Computed values

Compound; Case; Method; Remark; Result
amorphous InGaZnO4 with 6.9 OH per nm²; Cl atom (bonded to Si, and to In of the surface) of intact adsorbed Si2Cl6, coverage 0.86 per nm²; PBEsol ΔSCF on r2SCAN+rVV10 geometries; "not checked against measurements; one small patch, and a learned potential made the glass; the surface is metastable, as it has a lower form; at best metastable, as a reacted form is lower; a bond of the surface opens"; Cl 2p3/2 core-level shift with respect to Si-bound Cl in gaseous Si2Cl6 -1.88 eV
α-cristobalite SiO2(101) with 2.4 OSiMe3 and 2.4 OH per nm²; "Cl atom (bonded to B; one of 3 alike) of intact adsorbed BCl3, coverage 0.61 per nm²"; r2SCAN ΔSCF on r2SCAN+rVV10 geometries; "not checked against measurements; one of several forms of this termination; at best metastable, as a reacted form is lower"; "Cl 2p3/2 core-level shift with respect to B-bound Cl in gaseous BCl3 -2.59 eV; initial-state contribution to the Cl 2p3/2 core-level shift relative to Cl bonded to B in gas-phase BCl3 -1.52 eV; final-state contribution to the Cl 2p3/2 core-level shift relative to Cl bonded to B in gas-phase BCl3 -1.07 eV"
hydroxylated (0001) surface of hexagonal La2O3 with 10.0 OH groups per nm²; "Cl atom (in ClMoO2; bonded to Mo) of the adsorbed product of the step O-H* + MoO2Cl2 → O-MoO2Cl* + HCl, coverage 0.83 per nm²"; HSE06 ΔSCF on r2SCAN+rVV10 geometries; "not checked against measurements; one of several forms of this termination; the surface is metastable, as it has a lower form; the product may have lower forms; a little less sure, as it converged slowly"; Cl 2p3/2 core-level shift with respect to Mo-bound Cl in gaseous MoO2Cl2 -4.18 eV
a-Al2O3 (7.2 OH/nm²); "Cl atom (bonded to Si; accepting 2 H bonds from O) of intact adsorbed SiH3Cl, coverage 0.90 per nm²"; PBEsol ΔSCF on r2SCAN+rVV10 geometries; "not checked against measurements; one small patch, and a learned potential made the glass; the surface is metastable, as it has a lower form; a bond of the surface opens"; Cl 2p3/2 core-level shift with respect to Si-bound Cl in gaseous SiH3Cl -2.84 eV
bare Co(0001); Cl atom (bonded to 3 Co of the surface) of reacted HCl (split into Cl (on Co) and H (on Co)), coverage 1.19 per nm²; RPBE ΔSCF on r2SCAN+rVV10 geometries; "not checked against measurements; other products may be lower"; BE(Cl 2p3/2) + Φ(adsorbate-free surface) − BE(Cl 2p3/2, Cl bonded to H in HCl gas) -3.87 eV
bare RuAl (110) substrate; "Cl atom (in Cl3Hf; bonded to Hf; Cl-Hf 2.33 Å) of reacted HfCl4 (split into Cl3Hf (on Al and Ru) and Cl (on Al and Ru)), coverage 1.00 per nm²"; PBEsol ΔSCF on r2SCAN+rVV10 geometries; "not checked against measurements; other products may be lower"; BE(Cl 2p3/2) + Φ(adsorbate-free surface) − BE(Cl 2p3/2, Cl bonded to Hf in HfCl4 gas) -2.78 eV
bare rutile TiO2(110); "Cl atom (in Cl3Hf; bonded to Hf, and to Ti of the surface; one of 2 alike) of the adsorbed product of the step HfCl4 → HfCl3* + Cl*, coverage 0.87 per nm²"; r2SCAN ΔSCF on r2SCAN+rVV10 geometries; "not checked against measurements; the product may have lower forms"; "Cl 2p3/2 core-level shift with respect to Hf-bound Cl in gaseous HfCl4 -1.78 eV; initial-state contribution to the Cl 2p3/2 core-level shift relative to Cl bonded to Hf in gas-phase HfCl4 -0.28 eV; final-state contribution to the Cl 2p3/2 core-level shift relative to Cl bonded to Hf in gas-phase HfCl4 -1.50 eV"
clean NiSi(010) slab (Miller indices referred to the Pnma cell with b shortest); "Cl atom (in Cl4Mo; bonded to Mo, and to 2 Ni of the surface) of reacted MoCl5 (split into Cl4Mo (on Ni and Si) and Cl (on Si)), coverage 0.89 per nm²"; r2SCAN ΔSCF on r2SCAN+rVV10 geometries; "not checked against measurements; the thin slab distorts; the surface is metastable, as it has a lower form; other products may be lower"; "BE(Cl 2p3/2) + Φ(adsorbate-free surface) − BE(Cl 2p3/2, Cl bonded to H in HCl gas) -4.24 eV; initial-state term of ΔEB(Cl 2p3/2) relative to Cl attached to H in HCl gas, after adding the work function Φ of the adsorbate-free surface -0.06 eV; Cl 2p3/2 core-level shift minus its initial-state part, both relative to Cl bonded to H in gas-phase HCl and with the adsorbate-free surface work function added -4.18 eV"